Calculations on the elementary step CH₃C(C)(CH₃)NH₂* + * → CH₃C(C)CH₃* + NH₂* on Mo(110) with harmonic transition-state theory on RPBE//rev-vdW-DF2 yield a lg(k_fwd/s⁻¹) at 200 °C of 6.2, a lg(k_fwd/s⁻¹) at 300 °C of 7.5, a lg(k_fwd/s⁻¹) at 400 °C of 8.4 and a lg(k_rev/s⁻¹) at 300 °C, site-normalised, unit coverages of 0.4.
Calculations on the reaction cyclo[C(CH2CH3)CH(O)CHCHCHCH]* → PhEt* + O* on Ru(10-11) (PhEt: ethylbenzene) with harmonic transition-state theory on optB88-vdW//rev-vdW-DF2 (remark: the same calculation in rev-vdW-DF2 missed its lab check on barriers) yield a lg(k_fwd/s⁻¹) at 200 °C of 9.0, a lg(k_fwd/s⁻¹) at 300 °C of 9.7, a lg(k_fwd/s⁻¹) at 400 °C of 10.2 and a lg(k_rev/s⁻¹) at 300 °C, site-normalised, unit coverages of -1.4.